DFT results

bare Si(001)-2×1, gain peak (mostly the Ge-H stretch of GeH bonded to three Si) in the infrared difference spectrum (after less before, reacting groups only, field normal to the surface, 20 cm-1 line width) of the step AsH3(g) → AsH2* + H* (at the two atoms of one dimer (bare Si and bare Ge)), 2.4 nm² surface cell by r2SCAN+rVV10 (remark: not checked against measurements; the product may have lower forms) -> infrared intensity gained (per cell, as that of one line of the same height) 18 km/mol
hydroxylated α-cristobalite SiO2(101) (single silanols, 4.9 OH/nm²), gain peak (mostly the O-H stretch of weakly hydrogen-bonded OH bonded to Si; the higher in wavenumber of 2 such) in the infrared difference spectrum (after less before, reacting groups only, field normal to the surface, 20 cm-1 line width) of the step O-SiMe3* + AlCl3 → O-AlCl2* + SiMe3Cl (earlier: SiMe3(NMe2) binds at O-H and loses NMe2 as HNMe2), 1.6 nm² surface cell by r2SCAN+rVV10 (remark: not checked against measurements; the product may have lower forms) -> infrared intensity gained (per cell, as that of one line of the same height) 14 km/mol